Calculated properties

Q: What does r2SCAN molecular dynamics give for one impact of a neutral 50 eV Ar atom on bare Cu(100) slab (normal impact, aim point at in-plane distances of 0.95 and 1.75 Å from two outermost-layer Cu atoms, sample at 0 K, depths referenced to the topmost host atom, negative outward) (remark: one trajectory, not a mean)?
A: The r(projectile–nearest atom) at t = 22.8 fs is 1.39 Å, the r(projectile–nearest atom) at t = 29.3 fs is 1.57 Å, the r(projectile–nearest atom) at t = 103.9 fs is 2.72 Å, the r(projectile–nearest atom) at t = 185.5 fs is 3.23 Å, the r(projectile–nearest atom) at t = 242.4 fs is 3.24 Å and the r(projectile–nearest atom) at t = 327.8 fs is 4.17 Å.